PBEsol run on δ′-Ti₂N(1 0 1) (I4₁/amd) finished: E_surf = 2.68 J/m^2
r2SCAN+rVV10 run on Pd₃Cu₂Au₄Sn(1 1 5) (Pmmm) finished: E_surf = 1.42 J/m^2
r2SCAN+rVV10 run on CaPdO₂(0 0 1) (P4/mmm) finished: E_surf = 1.13 J/m^2
r2SCAN+rVV10 run on SrPbS2 (R-3m), (10-14) surface finished: E_surf = 0.46 J/m^2